Computed values

At the r2SCAN level, the bcc W Σ9 (114)[11̄0] symmetrical tilt grain boundary containing Mo (substitutional solute on the W site, 2.35 atoms nm⁻²) shows a shortest molybdenum-tungsten distance of 2.65 Å, a Bader-analysis charge state of the molybdenum solute (negative = electrons gained) of 0.42 e and a GB expansion along the plane normal, referenced to the clean GB of 0.00 Å.